DFT results

[r2SCAN+D3(BJ)] ordered EuGa₀.₅Al₀.₅ [R3m] (remark: doubtful: it relaxed to a cell whose proportions differ from the given one's by over 8%): magnetic moment per atom = 3.93 Bohr magnetons per atom
[HSE] TaNbMoNi [F-43m], on the lattice of TaNbMoRh: magnetic moment per atom = 0.46 Bohr magnetons per atom
[r2SCAN-L] Fe₇Al₂ [P3̄m1], +3.6% biaxial strain in the (0001) plane, other dimensions held: magnetic moment per atom = 1.83 Bohr magnetons per atom
[HSE] Ti₃CrN₄ [Pm3̄m]: magnetic moment per atom = 0.33 Bohr magnetons per atom
[HSE] CaMn2Sb2 [P21/m]: magnetic moment per atom = 1.98 Bohr magnetons per atom
[r²SCAN] CrB-type YCo [Cmcm]: magnetic moment per atom = 0.27 Bohr magnetons per atom [experimental value: YCo (amorphous): saturation moment per atom = 0.3 μB (film, 4.2 K)]
[PBEsol+SOC] MnNiPdO₆ [P312]: magnetic moment per atom = 0.33 Bohr magnetons per atom
[r2SCAN+rVV10] NbFe₄Pd [F4̄3m]: magnetic moment per atom = 1.50 Bohr magnetons per atom